{"compound": "La2IrAu", "space_group": "R-3m", "method": "DFT (r2SCAN)", "field gradient Vzz (La) [×10²¹ V/m²]": 0.04, "field gradient Vzz (Ir) [×10²¹ V/m²]": -3.99, "field gradient's asymmetry (Ir)": 0.00}
{"compound": "intermetallic Lu₂Pt", "space_group": "Pnma, No. 62", "method": "DFT (r2SCAN)", "field gradient Vzz (Pt) [×10²¹ V/m²]": 15.4, "field gradient's asymmetry (Pt)": 0.73}
{"compound": "intermetallic RhIr₂Pt₂", "space_group": "C2/m, No. 12", "method": "DFT (r2SCAN)", "field gradient Vzz (Pt) [×10²¹ V/m²]": 0.39, "field gradient's asymmetry (Pt)": 0.04}
{"compound": "cesium silver mercury oxide Cs₈Ag₂HgO", "space_group": "P1̄, No. 2", "method": "DFT (r2SCAN)", "field gradient Vzz (Hg) [×10²¹ V/m²]": 32.2, "field gradient's asymmetry (Hg)": 0.59, "quadrupole coupling size (Hg) [MHz]": 301, "highest NQR line (Hg) [MHz]": 159}
{"compound": "CaIrGe", "space_group": "P21/c", "method": "DFT (r2SCAN)", "field gradient Vzz (Ir) [×10²¹ V/m²]": 18.0, "field gradient's asymmetry (Ir)": 0.87}
{"compound": "Cu₂YCeO₂Se₂", "space_group": "P4mm, No. 99", "method": "DFT (r2SCAN)", "field gradient Vzz (Y) [×10²¹ V/m²]": 8.91, "field gradient's asymmetry (Y)": 0.06, "field gradient Vzz (Cu) [×10²¹ V/m²]": 0.66, "field gradient's asymmetry (Cu)": 0.09, "quadrupole coupling size (Cu) [MHz]": 3.53, "highest NQR line (Cu) [MHz]": 1.77}
{"compound": "intermetallic ErAuSn", "space_group": "P6₃mc, No. 186", "method": "DFT (r2SCAN)", "field gradient Vzz (Au) [×10²¹ V/m²]": 2.81, "field gradient's asymmetry (Au)": 0.00, "quadrupole coupling size (Au) [MHz]": 37.1, "highest NQR line (Au) [MHz]": 18.6}
{"compound": "intermetallic Mg₃Pd₂AuGa₃", "space_group": "P6̄2m, No. 189", "method": "DFT (r2SCAN)", "field gradient Vzz (Au) [×10²¹ V/m²]": 20.8, "field gradient's asymmetry (Au)": 0.00, "quadrupole coupling size (Au) [MHz]": 276, "highest NQR line (Au) [MHz]": 138}
{"compound": "lanthanum gold oxide La₃Au₂O", "space_group": "C2/c, No. 15", "method": "DFT (r2SCAN)", "field gradient Vzz (Au) [×10²¹ V/m²]": 18.2, "field gradient's asymmetry (Au)": 0.83, "quadrupole coupling size (Au) [MHz]": 240, "highest NQR line (Au) [MHz]": 133}
{"compound": "intermetallic Ti₂PtGa", "space_group": "P4/mmm, No. 123", "method": "DFT (r2SCAN)", "field gradient Vzz (Pt) [×10²¹ V/m²]": -9.04, "field gradient's asymmetry (Pt)": 0.00}
{"compound": "intermetallic Y₅Mg₄Au", "space_group": "P4/mmm, No. 123", "method": "DFT (r2SCAN)", "field gradient Vzz (Au) [×10²¹ V/m²]": -13.2, "field gradient's asymmetry (Au)": 0.00, "quadrupole coupling size (Au) [MHz]": 175, "highest NQR line (Au) [MHz]": 87.5}
{"compound": "intermetallic SrAgAuZn", "space_group": "R3m, No. 160", "method": "DFT (r2SCAN)", "field gradient Vzz (Au) [×10²¹ V/m²]": 23.8, "field gradient's asymmetry (Au)": 0.00, "quadrupole coupling size (Au) [MHz]": 315, "highest NQR line (Au) [MHz]": 157}
{"compound": "intermetallic Sc₅Rh₂Pt", "space_group": "I4/mcm, No. 140", "method": "DFT (r2SCAN)", "field gradient Vzz (Pt) [×10²¹ V/m²]": -3.57, "field gradient's asymmetry (Pt)": 0.00}
{"compound": "cesium rubidium gold hydride Cs₄RbAu₂H", "space_group": "C2/m, No. 12", "method": "DFT (r2SCAN)", "field gradient Vzz (Au) [×10²¹ V/m²]": -5.08, "field gradient's asymmetry (Au)": 0.11}
{"compound": "HgH₂SCl₂", "space_group": "Cmc2₁, No. 36", "method": "r²SCAN+rVV10", "field gradient Vzz (Hg) [×10²¹ V/m²]": -23.4, "field gradient's asymmetry (Hg)": 0.90, "quadrupole coupling size (Hg) [MHz]": 219, "highest NQR line (Hg) [MHz]": 123}
{"compound": "zinc gold oxide ZnAu₂O₄", "space_group": "I4₁/amd, No. 141", "method": "DFT (r2SCAN)", "field gradient Vzz (Au) [×10²¹ V/m²]": -9.91, "field gradient's asymmetry (Au)": 0.11}